Computed values

At the HSE level, a Ga atom occupying a Mg lattice site in B1 MgO (charge 0, spin 1/2, about Oh symmetry, nucleus: Mg with 6 O at 2.10 to 2.11 Å, 5.16 Å from the atom with the most spin, mean of 24 alike) (remark: this charge is never the stable one) shows a ²⁵Mg nuclear quadrupole coupling constant of 0.17 MHz and a site spin magnetisation (Voronoi-cell integration) of 0.001 electrons.
According to PBEsol on HSE06 geometries, a pair made of a Mg atom occupying an Al lattice site and a Ge atom occupying an Al lattice site in wurtzite AlN (charge -1, spin 1/2, about C1 symmetry, nucleus: Mg with 4 N at 2.02 to 2.06 Å, part of the defect, 3.24 Å from the atom with the most spin) (remark: this charge is never the stable one) has a ²⁵Mg nuclear quadrupole coupling constant of 2.69 MHz and a site spin magnetisation (Voronoi-cell integration) of 0.001 electrons.
According to HSE, Hf on Al's site next to Mg on Al's site in theta-Al2O3 in C2/m (charge +1, spin 1/2, on the Al site with 6 O at a mean 1.93 Å and the Al site with 6 O at a mean 1.93 Å, about C1 symmetry, nucleus: Mg with 6 O at 1.97 to 2.09 Å, part of the defect, 2.08 Å from the atom with the most spin) (remark: HSE06, which gave the structure, may spread the hole too far) has a ²⁵Mg nuclear quadrupole coupling constant of 7.29 MHz, an asymmetry parameter of the electric-field-gradient (EFG) tensor of 0.78, a site spin magnetisation (Voronoi-cell integration) of -0.004 electrons, a local s-channel spin population (PAW-sphere projection) of -0.001 electrons and a spin-up minus spin-down p occupation in the atom's PAW sphere of -0.001 electrons.
According to DD-PBE0 on HSE06 geometries, Be on C's site next to Mg on C's site in C in Fd-3m (charge -1, spin 1/2, about Cs symmetry, nucleus: Mg with 1 Be at 1.91 Å and 8 C at 1.94 to 2.57 Å, part of the defect, 2.01 Å from the atom with the most spin) has a ²⁵Mg nuclear quadrupole coupling constant of 17.2 MHz and a site spin magnetisation (Voronoi-cell integration) of 0.049 electrons.
According to HSE, a pair made of a Mg atom occupying a Ga lattice site and a Cl atom occupying an O lattice site in β-Ga₂O₃ in C2/m, no. 12 (charge +1, spin 1/2, on the O site with 3 Ga at a mean 1.91 Å and the Ga site with 6 O at a mean 2.00 Å, about C1 symmetry, nucleus: Mg with 5 O at 1.95 to 2.17 Å and 1 Cl at 2.40 Å, part of the defect, 2.17 Å from the atom with the most spin) (remark: the sign means little, as η is near 1) has a ²⁵Mg nuclear quadrupole coupling constant of 8.63 MHz and an asymmetry parameter of the electric-field-gradient (EFG) tensor of 0.97.
According to HSE, a Mg atom occupying a Si lattice site in 3C-CSi in F4̄3m, no. 216 (3C polytype, charge +1, spin 3/2, about Td symmetry, nucleus: Mg with 4 C at 2.13 Å, part of the defect, 2.13 Å from the atom with the most spin) has a ²⁵Mg nuclear quadrupole coupling constant of 0.00 MHz, a site spin magnetisation (Voronoi-cell integration) of 0.156 electrons, a local s-channel spin population (PAW-sphere projection) of -0.014 electrons, a spin-up minus spin-down p occupation in the atom's PAW sphere of 0.060 electrons and a d-orbital spin population in the atom's PAW sphere of 0.021 electrons.
At the HSE level, a pair made of a Mg atom occupying a Hf lattice site and a F atom occupying an O lattice site in polar orthorhombic HfO₂ in Pca2₁, no. 29 (charge 0, spin 1/2, on the O site with 3 Hf at a mean 2.10 Å, about C1 symmetry, nucleus: Mg with 6 O at 2.08 to 2.30 Å and 1 F at 2.33 Å, part of the defect, 2.1 Å from the atom with the most spin) (remark: this charge is never the stable one; the electron may be partly the host's own) shows a ²⁵Mg nuclear quadrupole coupling constant of 8.81 MHz, an asymmetry parameter of the electric-field-gradient (EFG) tensor of 0.23, a site spin magnetisation (Voronoi-cell integration) of -0.005 electrons, a local s-channel spin population (PAW-sphere projection) of -0.001 electrons and a spin-up minus spin-down p occupation in the atom's PAW sphere of -0.001 electrons.
According to HSE, Fe on Ga's site next to Mg on Ga's site in wurtzite GaN in P63mc (charge -1, spin 5/2, about Cs symmetry, nucleus: Mg with 4 N at 2.03 to 2.05 Å, part of the defect, 3.16 Å from the atom with the most spin) (remark: the sign means little, as η is near 1) has a ²⁵Mg nuclear quadrupole coupling constant of -1.37 MHz and an asymmetry parameter of the electric-field-gradient (EFG) tensor of 1.